SiOCH, modeled as methylated amorphous SiO2 with 2.8 Si-CH3 and 1.4 OH per nm², reaction [C4H12NSi]* + Ru(dmbd)(CO)3 → [C4H12NSi]Ru(dmbd)(CO)2* + CO (Ru(dmbd)(CO)3 = tricarbonyl(2,3-dimethylbutadiene)ruthenium) at a full inhibitor layer of bis(dimethylamino)dimethylsilane (bound by SiMe2(NMe2)2 + H* → SiC4H12N* + C2H7N; 0.7 per nm²), lateral cell area 1.45 nm², under 10 Pa of gas by transition-state theory on ωB97M-V//r²SCAN+rVV10 (remark: not checked against measurements; an unconfirmed saddle; one patch of a glass that a learned potential made; the slab may have a lower form; with estimated vibrations) -> Arrhenius activation energy of the reaction from the adsorbed state at 250 °C 1.81 eV, common logarithm of the forward reaction rate coefficient (per second, from the adsorbed state) at 250 °C -5.5, log10(k_rev/s⁻¹) at 250 °C 4.6, log10 of the probability of reaction per gas-surface collision at 250 °C -18.5